a shorted capacitor of tetragonal (P4mm) BaTiO3 (001) between Ir(001) electrodes, 17 cation planes thick, ending in TiO2, fcc Ir strained to fit the film, abrupt single-domain model, at the interface that the polarization points away from by r2SCAN+rVV10 (remark: not checked against measurements) => O(film)–Ir(electrode) contacts per unit interface area 12.7 per nm², minimum d(O–Ir) across the interface (film O, electrode Ir) 2.04 Å, average length of interfacial contacts between O atoms of the film and Ir atoms of the electrode 2.04 Å, Ti(film)–Ir(electrode) contacts per unit interface area 25.4 per nm², minimum d(Ti–Ir) across the interface (film Ti, electrode Ir) 2.85 Å, average length of interfacial contacts between Ti atoms of the film and Ir atoms of the electrode 2.85 Å